Ge vacancy with added 4 H near the interface of pseudomorphic Si0.5Ge0.5 on Si(001), 3.5 Å into the Si0.5Ge0.5 from interface 1 by HISS (remark: one site in one model; a nearby site is lower; a lower state of another sort isn't counted; not checked against measurements) => binding energy of 4 H relative to free atoms (positive = bound), in charge state 0 before and after 11.73 eV, E_bind (positive = bound) referenced to 4 H atoms in vacuum, E_F = E_V of Si0.5Ge0.5 11.73 eV
Si vacancy with added 4 H near the interface of Si4O5N2 on Si(001), 1.0 Å into the Si from interface 1 by HISS (remark: one site in one model; its rebonding leaves an atom further out short of a bond; not checked against measurements) => binding energy of 4 H relative to free atoms (positive = bound), in charge state +2 before and after 11.59 eV